CeRuAsO (P4/nmm) by DFT-r2SCAN -> density of states within about 0.2 eV of the Fermi level 0.647 states/eV per atom, spin polarisation near the Fermi level 66.94 %, largest spin moment on one atom 0.682 μB
ScNb2B4 (Immm) by DFT-PBEsol -> density of states within about 0.2 eV of the Fermi level 0.237 states/eV per atom
YNiGe₂ (Cmcm, #63), (001) slab, 8.3 Å film by DFT-PBEsol -> density of states within about 0.2 eV of the Fermi level 0.483 states/eV per atom
MgSc₆Cu₅ (Cmmm, #65), (010) slab, 13.8 Å film by DFT-r2SCAN -> density of states within about 0.2 eV of the Fermi level 0.741 states/eV per atom
Mg4Au5Al (P4/mmm), (110) surface, 9.2 Å film by r2SCAN+D3(BJ)-ATM -> density of states within about 0.2 eV of the Fermi level 0.308 states/eV per atom
Y₄RuCu₂Zn (R3̄m, #166), (112̄0) slab, 9.7 Å film by r2SCAN+D3(BJ) -> density of states within about 0.2 eV of the Fermi level 0.761 states/eV per atom
MoIr, slab cut parallel to the (110) plane, about 10 Å thick ({100} on the underlying cubic axes) by DFT-HSE06 -> density of states within about 0.2 eV of the Fermi level 0.653 states/eV per atom
CuAuSn (I4/mmm, #139), (100) slab, 4.1 Å film by r2SCAN+SOC (remark: doubtful) -> density of states within about 0.2 eV of the Fermi level 0.392 states/eV per atom